First-principles data

AlN (wurtzite), Be content 8.33% and Zr content 8.33% of cation sites, stress-free, one Al40Be4Zr4N48 SQS, homogeneous ferroelectric reversal along the path through the layered-hexagonal nonpolar reference / r²SCAN+rVV10 (remark: this method missed its lab check; real films switch at far lower fields) / intrinsic Ec from the steepest slope of the path (forward): 21.6 MV/cm / intrinsic coercive field from the maximum slope of the switching path, backward: 22.8 MV/cm